Computed values

DFT (PBEsol) gives Sc₂F₃Cl₃ [P6̄m2] (same cell size and shape as Lu₂F₃Cl₃) (remark: doubtful) a harmonic average of the effective mass of holes over crystal directions of 2.219 m0.

r2SCAN meta-GGA gives a sheet of Ge an electronic DOS in a window of about ±0.2 eV centered on the Fermi energy of 0.102 states/eV per atom.

EAM (force field) predicts that Co₂PdPtCu₄ [P4mm] ((001) in-plane biaxial strain of -0.75%) has a volume per atom of 12.3 Å^3/atom.

Experimentally, SiC (phase not stated) has an electron mass of 0.6 m_e. DFT (PBE) gives 21R-SiC [R3m] an electron effective mass m* of 0.51 m0.

PBE+D3(BJ) predicts that BiNbTe₄ [P6̄m2] has a volume per atom of 28.0 Å^3/atom.

vdW-DF-cx gives double perovskite Ba₂NiMoO₆ [Fm3̄m] (remark: not the ground state) a net magnetic moment μ of 0.20 μB per atom.

GFN1-xTB (tight binding) predicts that Cu [Im3̄m] has a relative energy vs. the I4/mmm polymorph of 4.11 meV atom⁻¹.

DFT-LDA gives a sheet of GeS (uniaxially strained in-plane by -0.8%, normal to a shortest lattice vector) a calculated smallest direct gap of 1.335 eV.

MACE-MPA-0 (machine-learned potential) gives ScInN2 [R-3m] a volume per atom of 12.2 Å^3/atom.

PBE+U gives Cu2Mn2OF6 [Fd-3m] a net magnetic moment μ of 1.01 μB per atom.

PBE+U predicts that FeCr2O5 [Amm2] has a net magnetic moment μ of 0.62 μB per atom.

DFT (PBE) predicts that ordered CdSe₀.₂₅Te₀.₇₅ [P3m1] ((0001) in-plane biaxial strain of -1%) has a lattice parameter a of 4.561 Å, a length of lattice vector c of 15.19 Å, a volumetric mass density of 5.532 g/cm³, an average nearest-neighbor distance of 2.785 Å, a min. Cd–1NN distance of 2.687 Å and a longest Cd bond length in the first coordination shell of 2.870 Å.